{"formula": "3-atom Pd cluster on a single sheet of h-BN", "case": "minimum-energy configuration found, non-reacted with the surface", "xc": "rev-vdW-DF2", "remark": "the same calculation in r2SCAN+rVV10 missed its lab check", "cluster binding energy per atom vs. separated adatoms on the surface (positive = bound) [eV]": 0.57, "energy per atom relative to the bulk metal [eV]": 2.33, "binding energy per atom relative to free atoms (positive = bound) [eV]": 1.69}
{"formula": "Ti2 cluster adsorbed on graphene", "case": "minimum-energy configuration found, non-reacted with the surface", "xc": "rev-vdW-DF2", "remark": "the same calculation in r2SCAN+rVV10 missed its lab check", "cluster binding energy per atom vs. separated adatoms on the surface (positive = bound) [eV]": 0.95, "energy to remove one atom from the cluster as an isolated adatom [eV]": 1.90, "energy per atom relative to the bulk metal [eV]": 2.65, "binding energy per atom relative to free atoms (positive = bound) [eV]": 2.73}
{"formula": "a 6-atom Mo cluster on monolayer WSe2", "case": "lowest form found, unreacted with the surface", "xc": "r2SCAN+rVV10", "remark": "this method missed its lab check", "cluster binding energy per atom vs. separated adatoms on the surface (positive = bound) [eV]": 2.41, "energy to remove one atom from the cluster as an isolated adatom [eV]": 3.58, "energy per atom relative to the bulk metal [eV]": 2.86, "binding energy per atom relative to free atoms (positive = bound) [eV]": 3.13, "reaction energy for dissociation into adsorbed fragments of 3 and 3 atoms [eV]": 5.70}
{"formula": "Ir3 cluster on Ta(110)", "case": "minimum-energy configuration found, non-reacted with the surface", "xc": "PBEsol", "remark": "the same calculation in r2SCAN+rVV10 missed its lab check", "cluster binding energy per atom vs. separated adatoms on the surface (positive = bound) [eV]": -0.09, "energy to remove one atom from the cluster as an isolated adatom [eV]": 0.00, "energy per atom relative to the bulk metal [eV]": -0.48, "binding energy per atom relative to free atoms (positive = bound) [eV]": 8.86}
{"formula": "Ti cluster of 6 atoms on the Si(111) surface, each top Si site bearing a single CH3", "case": "minimum-energy configuration found, non-reacted with the surface", "xc": "PBEsol", "remark": "the same calculation in r2SCAN+rVV10 missed its lab check; an atom lies within the surface; may include a change of the surface itself; includes the cost of raising sunken adatoms to the surface; rests on an intact structure that is metastable against reacting with the surface", "cluster binding energy per atom vs. separated adatoms on the surface (positive = bound) [eV]": 0.10, "energy to remove one atom from the cluster as an isolated adatom [eV]": 0.80}
{"formula": "a 5-atom Pt cluster on Ru(0001), with a quarter layer of O in hcp hollows (2×2)", "case": "lowest form found, unreacted with the surface", "xc": "r2SCAN+rVV10", "remark": "this method missed its lab check; a larger cell may hold a lower, longer shape; rests on an intact structure that is metastable against reacting with the surface; the slab's magnetism may be an artefact", "cluster binding energy per atom vs. separated adatoms on the surface (positive = bound) [eV]": 0.40, "energy to remove one atom from the cluster as an isolated adatom [eV]": 0.53, "energy per atom relative to the bulk metal [eV]": 0.81, "binding energy per atom relative to free atoms (positive = bound) [eV]": 5.30, "reaction energy for dissociation into adsorbed fragments of 3 and 2 atoms [eV]": 0.78}
{"formula": "a 5-atom Sb cluster on bare GaN(10-10)", "case": "lowest form found, unreacted with the surface", "xc": "PBEsol", "remark": "the same calculation in r2SCAN+rVV10 missed its lab check; a larger cell may hold a lower, longer shape", "cluster binding energy per atom vs. separated adatoms on the surface (positive = bound) [eV]": 1.11, "energy to remove one atom from the cluster as an isolated adatom [eV]": 1.22, "binding energy per atom relative to free atoms (positive = bound) [eV]": 3.53, "reaction energy for dissociation into adsorbed fragments of 3 and 2 atoms [eV]": 1.45}
{"formula": "4-atom Bi cluster on bare distorted cubic TaN(100)", "case": "minimum-energy configuration found, non-reacted with the surface", "xc": "RPBE", "remark": "the same calculation in r2SCAN+rVV10 missed its lab check; a soft, vacancy-free slab, unlike the real crystal", "cluster binding energy per atom vs. separated adatoms on the surface (positive = bound) [eV]": 0.47, "energy to remove one atom from the cluster as an isolated adatom [eV]": 0.56, "binding energy per atom relative to free atoms (positive = bound) [eV]": 2.54, "reaction energy for dissociation into adsorbed fragments of 2 and 2 atoms [eV]": 0.60}
{"formula": "a 2-atom Mo cluster on Pt(111)", "case": "lowest form found, unreacted with the surface", "xc": "r2SCAN+rVV10", "remark": "this method missed its lab check; the program warned about an electronic state", "cluster binding energy per atom vs. separated adatoms on the surface (positive = bound) [eV]": 0.15, "energy to remove one atom from the cluster as an isolated adatom [eV]": 0.29, "energy per atom relative to the bulk metal [eV]": 1.34, "binding energy per atom relative to free atoms (positive = bound) [eV]": 4.65}
{"formula": "6-atom copper cluster on oxygen-covered Mo(110) (1/2 monolayer, three-fold hollows, 2×1)", "case": "minimum-energy configuration found, non-reacted with the surface", "xc": "r2SCAN+rVV10", "remark": "this method missed its lab check; a larger cell may hold a lower, longer shape", "cluster binding energy per atom vs. separated adatoms on the surface (positive = bound) [eV]": 0.33, "energy to remove one atom from the cluster as an isolated adatom [eV]": 0.41, "energy per atom relative to the bulk metal [eV]": 0.80, "binding energy per atom relative to free atoms (positive = bound) [eV]": 3.34, "reaction energy for dissociation into adsorbed fragments of 3 and 3 atoms [eV]": 0.28}
{"formula": "Ag_2 cluster on the clean m-HfO2(-111) surface", "case": "minimum-energy configuration found, non-reacted with the surface", "xc": "HSE06+D3(BJ)//r2SCAN+rVV10", "remark": "the same calculation in r2SCAN+rVV10 missed its lab check", "cluster binding energy per atom vs. separated adatoms on the surface (positive = bound) [eV]": 0.86, "energy to remove one atom from the cluster as an isolated adatom [eV]": 1.73, "binding energy per atom relative to free atoms (positive = bound) [eV]": 1.68}
{"formula": "a 2-atom Rh cluster on Ge(100)-(2×1), with one H on each dimer atom", "case": "lowest form found, including any reaction with the surface", "xc": "rev-vdW-DF2", "remark": "the same calculation in r2SCAN+rVV10 missed its lab check; may include a change of the surface itself; it reacts with the surface, and a lower structure may well be missing", "cluster binding energy per atom vs. separated adatoms on the surface (positive = bound) [eV]": 0.45, "energy per atom relative to the bulk metal [eV]": 1.05, "binding energy per atom relative to free atoms (positive = bound) [eV]": 5.06}
{"formula": "In_3/α-cristobalite SiO2(101) with 4.9 single Si–OH groups per nm²", "case": "minimum-energy configuration found, non-reacted with the surface", "xc": "rev-vdW-DF2", "remark": "the same calculation in r2SCAN+rVV10 missed its lab check; may include a change of the surface itself", "cluster binding energy per atom vs. separated adatoms on the surface (positive = bound) [eV]": 0.58, "energy to remove one atom from the cluster as an isolated adatom [eV]": 0.99, "binding energy per atom relative to free atoms (positive = bound) [eV]": 1.19}
{"formula": "a 2-atom Ir cluster on β-Si3N4(0001) with 6.0 Si-H and 6.0 NH per nm²", "case": "lowest form found, including any reaction with the surface", "xc": "rev-vdW-DF2", "remark": "the same calculation in r2SCAN+rVV10 missed its lab check; it reacts with the surface, and a lower structure may well be missing", "cluster binding energy per atom vs. separated adatoms on the surface (positive = bound) [eV]": 1.13, "energy per atom relative to the bulk metal [eV]": 2.42, "binding energy per atom relative to free atoms (positive = bound) [eV]": 5.29}
{"formula": "adsorbed Rh cluster of size n = 5 on Rh(111)", "case": "minimum-energy configuration found, non-reacted with the surface", "xc": "PBEsol", "remark": "the same calculation in r2SCAN+rVV10 missed its lab check; its magnetic state differs between methods", "cluster binding energy per atom vs. separated adatoms on the surface (positive = bound) [eV]": 0.79, "energy to remove one atom from the cluster as an isolated adatom [eV]": 1.26, "energy per atom relative to the bulk metal [eV]": 0.93, "binding energy per atom relative to free atoms (positive = bound) [eV]": 5.74, "reaction energy for dissociation into adsorbed fragments of 3 and 2 atoms [eV]": 1.58}
{"formula": "a 2-atom Mo cluster on hydroxylated α-Al2O3(0001), with 15.3 bridging OH per nm²", "case": "lowest form found, unreacted with the surface", "xc": "HSE06+D3(BJ)//r2SCAN+rVV10", "remark": "the same calculation in r2SCAN+rVV10 missed its lab check; rests on an intact structure that is metastable against reacting with the surface", "cluster binding energy per atom vs. separated adatoms on the surface (positive = bound) [eV]": 1.26, "energy to remove one atom from the cluster as an isolated adatom [eV]": 2.51}
{"formula": "Rh_6 on TiN(111):O, with O in all sites of the next N layer", "case": "minimum-energy configuration found, non-reacted with the surface", "xc": "PBEsol", "remark": "the same calculation in r2SCAN+rVV10 missed its lab check; rests on an intact structure that is metastable against reacting with the surface; the program warned about an electronic state; an idealized termination", "cluster binding energy per atom vs. separated adatoms on the surface (positive = bound) [eV]": 1.00, "energy to remove one atom from the cluster as an isolated adatom [eV]": 1.43, "energy per atom relative to the bulk metal [eV]": 2.39, "binding energy per atom relative to free atoms (positive = bound) [eV]": 4.28, "reaction energy for dissociation into adsorbed fragments of 4 and 2 atoms [eV]": 3.64, "reaction energy for dissociation into adsorbed fragments of 3 and 3 atoms [eV]": 3.62}
{"formula": "a 3-atom Al cluster on a free monolayer of MoS2, with one top S in 16 missing", "case": "lowest form found, unreacted with the surface", "xc": "r2SCAN+rVV10", "remark": "this method missed its lab check; each separated part has a vacancy of its own; a much lower form may have been missed; the flat form isn't level", "cluster binding energy per atom vs. separated adatoms on the surface (positive = bound) [eV]": 0.00, "energy to remove one atom from the cluster as an isolated adatom [eV]": -0.27}
{"formula": "adsorbed manganese cluster of 5 atoms on clean AlN(10-10)", "case": "minimum-energy configuration found, non-reacted with the surface", "xc": "r2SCAN+rVV10", "remark": "this method missed its lab check", "cluster binding energy per atom vs. separated adatoms on the surface (positive = bound) [eV]": 0.50, "energy to remove one atom from the cluster as an isolated adatom [eV]": 1.17, "binding energy per atom relative to free atoms (positive = bound) [eV]": 2.77, "reaction energy for dissociation into adsorbed fragments of 3 and 2 atoms [eV]": 1.44}
{"formula": "3-atom Sb cluster on bare NiSi(010), in the setting Pnma, whose b is the shortest axis", "case": "most stable isomer identified, with any surface reaction", "xc": "RPBE", "remark": "the same calculation in r2SCAN+rVV10 missed its lab check; may include a change of the surface itself; it reacts with the surface, and a lower structure may well be missing; the thin slab distorts; the surface is metastable, as it has a lower form", "cluster binding energy per atom vs. separated adatoms on the surface (positive = bound) [eV]": -0.12}
{"formula": "In4 cluster on Co(0001)", "case": "minimum-energy configuration found, non-reacted with the surface", "xc": "RPBE", "remark": "the same calculation in r2SCAN+rVV10 missed its lab check", "cluster binding energy per atom vs. separated adatoms on the surface (positive = bound) [eV]": 0.06, "energy to remove one atom from the cluster as an isolated adatom [eV]": 0.11, "binding energy per atom relative to free atoms (positive = bound) [eV]": 2.47, "reaction energy for dissociation into adsorbed fragments of 2 and 2 atoms [eV]": 0.16}
{"formula": "Al3 cluster on Cu(111)", "case": "minimum-energy configuration found, non-reacted with the surface", "xc": "PBEsol", "remark": "the same calculation in r2SCAN+rVV10 missed its lab check", "cluster binding energy per atom vs. separated adatoms on the surface (positive = bound) [eV]": 0.27, "energy to remove one atom from the cluster as an isolated adatom [eV]": 0.49, "energy per atom relative to the bulk metal [eV]": 0.16, "binding energy per atom relative to free atoms (positive = bound) [eV]": 3.65}
{"formula": "Ru_5 on ML 1T-HfS2", "case": "minimum-energy configuration found, non-reacted with the surface", "xc": "r2SCAN+rVV10", "remark": "this method missed its lab check; a larger cell may hold a lower, longer shape; rests on an intact structure that is metastable against reacting with the surface", "cluster binding energy per atom vs. separated adatoms on the surface (positive = bound) [eV]": 0.08, "energy to remove one atom from the cluster as an isolated adatom [eV]": -0.20, "energy per atom relative to the bulk metal [eV]": 2.05, "binding energy per atom relative to free atoms (positive = bound) [eV]": 4.62}
{"formula": "Cu_3 on single-layer MoSe2", "case": "minimum-energy configuration found, non-reacted with the surface", "xc": "PBEsol", "remark": "the same calculation in r2SCAN+rVV10 missed its lab check", "cluster binding energy per atom vs. separated adatoms on the surface (positive = bound) [eV]": 0.56, "energy to remove one atom from the cluster as an isolated adatom [eV]": 0.96, "energy per atom relative to the bulk metal [eV]": 1.88, "binding energy per atom relative to free atoms (positive = bound) [eV]": 2.19}